Calculated properties

With r2SCAN meta-GGA, we obtain for a (101) slab of VPd6In (P4/mmm) (outermost layer a half layer of Pd, subsurface PdIn and, on the other side, outermost layer a half layer of Pd, subsurface Pd and VPd) a mean specific surface energy of 1.81 J m-2 and an average tensile surface stress (τ_11 + τ_22)/2 of 1.6 N/m.
With r2SCAN meta-GGA, we obtain for a (100) slab of V3CrMn4 (P4/mmm) (outermost layer 4 Mn, subsurface V3Cr and, on the other side, outermost layer V3Cr, subsurface 4 Mn) a mean specific surface energy of 2.13 J m-2 and an average tensile surface stress (τ_11 + τ_22)/2 of 1.0 N/m.
With r2SCAN meta-GGA, we obtain for a (101) slab of Cu2GeS3 (Imm2) (outermost layer 2 Cu, subsurface Ge and, on the other side, outermost layer 3 S, subsurface Ge) a mean specific surface energy of 0.37 J m-2 and an average tensile surface stress (τ_11 + τ_22)/2 of 0.4 N/m.
With r2SCAN meta-GGA, we obtain for a (112) slab of ordered Hf0.25Zr0.75O2 (I-42m) (outermost layer 2 O, subsurface 2 O and HfZr3) a mean specific surface energy of 1.29 J m-2, an energy of occupied surface states above the valence band maximum of 0.50 eV and an average tensile surface stress (τ_11 + τ_22)/2 of 4.9 N/m.
With r2SCAN meta-GGA, we obtain for a (101) slab of SrSi6N8 (Imm2) (outermost layer a half layer of Sr, subsurface 2 N) a mean specific surface energy of 2.20 J m-2 and an average tensile surface stress (τ_11 + τ_22)/2 of 0.8 N/m.
Calculations on a (100) slab of inverse perovskite Sr3SnO (outermost layer SrSn, subsurface Sr2O and, on the other side, outermost layer Sr2O, subsurface SrSn) with r²SCAN+rVV10 yield a mean specific surface energy of 0.98 J m-2 and an average tensile surface stress (τ_11 + τ_22)/2 of 0.9 N/m.
With r2SCAN meta-GGA, we obtain for the (001) surface of La2PtCuSn4 (Amm2) (ending in half a plane of Sn over La and, on the other side, ending in half a plane of Sn over Sn and La) a mean specific surface energy of 1.12 J m-2 and an average tensile surface stress (τ_11 + τ_22)/2 of 0.7 N/m.
Calculations on a (0001) slab of W3MoTe2Se4S2 (P3m1) (outermost layer Se, subsurface Mo, Se and Te and, on the other side, outermost layer S, subsurface W, S, Se and W) with r²SCAN+rVV10 yield a mean specific surface energy of 0.19 J m-2, a work of cleavage of 23.7 meV Å⁻² and an average tensile surface stress (τ_11 + τ_22)/2 of 0.0 N/m.
With r2SCAN meta-GGA, we obtain for the (011) surface of SrTiO3 (Imma) (ending in SrO (out of SrO2) over O and, on the other side, ending in O (out of SrO2) over Ti) a mean specific surface energy of 1.66 J m-2 and an average tensile surface stress (τ_11 + τ_22)/2 of -1.1 N/m.
With r2SCAN meta-GGA, we obtain for a (101) slab of ScZrCo2Al (Imm2) (outermost layer a half layer of Al, subsurface Zr and, on the other side, outermost layer a half layer of Al, subsurface Sc) a mean specific surface energy of 2.07 J m-2 and an average tensile surface stress (τ_11 + τ_22)/2 of 2.0 N/m.
Calculations on a (001) slab of PbPt2O4 (P-1) (outermost layer Pt, subsurface Pb and, on the other side, outermost layer Pb, subsurface O) with r2SCAN meta-GGA yield a mean specific surface energy of 1.36 J m-2 and an average tensile surface stress (τ_11 + τ_22)/2 of 0.3 N/m.
With r2SCAN meta-GGA, we obtain for the (10-10) surface of Mg2SiO4 (P-3m1) (ending in half a plane of Mg over 2 O) a mean specific surface energy of 1.62 J m-2, an energy of occupied surface states above the valence band maximum of 0.29 eV, a lowest empty surface level below the bottom of the conduction band of 3.07 eV and an average tensile surface stress (τ_11 + τ_22)/2 of -1.9 N/m.
With r2SCAN meta-GGA, we obtain for a (001) slab of TiW7 (P4/mmm) (outermost layer TiW, subsurface 2 W and, on the other side, outermost layer 2 W, subsurface 2 W and 2 W) a mean specific surface energy of 4.02 J m-2 and an average tensile surface stress (τ_11 + τ_22)/2 of 2.8 N/m.
With r2SCAN meta-GGA, we obtain for a (110) slab of Cr3Rh (Pm-3n) (outermost layer Rh, subsurface Cr and, on the other side, outermost layer Cr, subsurface Cr and Cr) a mean specific surface energy of 2.25 J m-2 and an average tensile surface stress (τ_11 + τ_22)/2 of 0.7 N/m.
With r2SCAN meta-GGA, we obtain for a (100) slab of PdPtZn (Pm) (outermost layer a half layer of Pd, subsurface Zn and Pd and, on the other side, outermost layer a half layer of Pd, subsurface Zn and Pt) a mean specific surface energy of 1.58 J m-2 and an average tensile surface stress (τ_11 + τ_22)/2 of 1.3 N/m.
With r2SCAN meta-GGA, we obtain for the (11-21) surface of YRh3B2 (P6/mmm) (ending in Rh over YRh2B2 and, on the other side, ending in YRh2B2 over Rh) a mean specific surface energy of 1.92 J m-2 and an average tensile surface stress (τ_11 + τ_22)/2 of 2.4 N/m.
Calculations on a (101) slab of ordered Ge0.25Si0.75 (P-4m2) (outermost layer GeSi, subsurface 2 Si and, on the other side, outermost layer 2 Si, subsurface GeSi) with r2SCAN meta-GGA yield a mean specific surface energy of 1.47 J m-2 and an average tensile surface stress (τ_11 + τ_22)/2 of 1.0 N/m.
Calculations on a (0001) slab of 4Hb-TaSe2 (outermost layer Se, subsurface Ta) with r²SCAN+rVV10 yield a mean specific surface energy of 0.21 J m-2, a work of cleavage of 26.3 meV Å⁻² and an average tensile surface stress (τ_11 + τ_22)/2 of 0.0 N/m.
Calculations on a (110) slab of Sr2AlMoO6 (I4/mmm) (outermost layer Sr2O2, subsurface AlMoO4 and, on the other side, outermost layer AlMoO4, subsurface Sr2O2) with r²SCAN+U yield a mean specific surface energy of 1.31 J m-2 and an average tensile surface stress (τ_11 + τ_22)/2 of 2.4 N/m.
With r2SCAN meta-GGA, we obtain for a (010) slab of NbW5 (Cmmm) (outermost layer 2 W, subsurface 2 W and, on the other side, outermost layer NbW, subsurface 2 W) a mean specific surface energy of 4.11 J m-2 and an average tensile surface stress (τ_11 + τ_22)/2 of 3.2 N/m.
With r²SCAN+U, we obtain for a (001) slab of CsMn2V2O7Cl (Pma2) (outermost layer Mn, subsurface Cl and, on the other side, outermost layer Cs, subsurface 2 O) a mean specific surface energy of 0.49 J m-2, an energy of occupied surface states above the valence band maximum of 0.35 eV and an average tensile surface stress (τ_11 + τ_22)/2 of -0.7 N/m.
Calculations on a (111) slab of NdHO (P4/nmm) (outermost layer H2O2, subsurface 4 Nd and, on the other side, outermost layer Nd, subsurface Nd2H4O4) with r2SCAN meta-GGA yield a mean specific surface energy of 1.07 J m-2 and an average tensile surface stress (τ_11 + τ_22)/2 of 0.1 N/m.
With r2SCAN meta-GGA, we obtain for a (011) slab of CaAuSn (Imm2) (outermost layer Au, subsurface Ca and, on the other side, outermost layer CaSn, subsurface Au) a mean specific surface energy of 0.69 J m-2 and an average tensile surface stress (τ_11 + τ_22)/2 of 0.4 N/m.
With r2SCAN meta-GGA, we obtain for a (100) slab of inverse Heusler Fe2NiGa (outermost layer FeNi, subsurface FeGa and, on the other side, outermost layer FeGa, subsurface FeNi) a mean specific surface energy of 2.24 J m-2 and an average tensile surface stress (τ_11 + τ_22)/2 of 3.2 N/m.
Calculations on a (110) slab of Cu2C3S3 (P-1) (outermost layer Cu, subsurface S and, on the other side, outermost layer S, subsurface S and CuCS) with r2SCAN meta-GGA yield a mean specific surface energy of 0.24 J m-2 and an average tensile surface stress (τ_11 + τ_22)/2 of 0.7 N/m.
With r2SCAN meta-GGA, we obtain for a (10-11) slab of C14 ScRu2 (outermost layer Ru, subsurface ScRu and, on the other side, outermost layer ScRu, subsurface Sc) a mean specific surface energy of 2.37 J m-2 and an average tensile surface stress (τ_11 + τ_22)/2 of 2.7 N/m.
With r2SCAN meta-GGA, we obtain for a (0001) slab of Sc4PtZn2Ga (R-3m) (outermost layer Zn, subsurface Sc and, on the other side, outermost layer Sc, subsurface Pt) a mean specific surface energy of 1.48 J m-2 and an average tensile surface stress (τ_11 + τ_22)/2 of 1.8 N/m.
Calculations on the (010) surface of Y7Pd2Se2 (Imm2) (ending in Y over Y and Y and, on the other side, ending in YSe2 over Y) with r2SCAN meta-GGA yield a mean specific surface energy of 0.85 J m-2 and an average tensile surface stress (τ_11 + τ_22)/2 of 0.7 N/m.
With r2SCAN meta-GGA, we obtain for a (111) slab of V2MoFe (Fm-3m) (outermost layer Fe, subsurface V and, on the other side, outermost layer V, subsurface Mo) a mean specific surface energy of 2.96 J m-2 and an average tensile surface stress (τ_11 + τ_22)/2 of 0.6 N/m.
With r2SCAN meta-GGA, we obtain for the (101) surface of BaNb4O6 (P4/mmm) (ending in NbO2 over BaNb and, on the other side, ending in NbO2 over NbO2 and BaNb) a mean specific surface energy of 1.82 J m-2 and an average tensile surface stress (τ_11 + τ_22)/2 of 1.4 N/m.
Calculations on a (0001) slab of Cu3TaTe3Se (R3m) (outermost layer Ta, subsurface 3 Te and, on the other side, outermost layer 3 Cu, subsurface Se) with r²SCAN+rVV10 yield a mean specific surface energy of 0.81 J m-2 and an average tensile surface stress (τ_11 + τ_22)/2 of 0.2 N/m.
With r2SCAN meta-GGA, we obtain for a (001) slab of Cu7Ag (P4/mmm) (outermost layer Ag, subsurface Cu and, on the other side, outermost layer Cu, subsurface Cu, Cu, Cu, Cu, Cu and Cu) a mean specific surface energy of 1.25 J m-2 and an average tensile surface stress (τ_11 + τ_22)/2 of 1.6 N/m.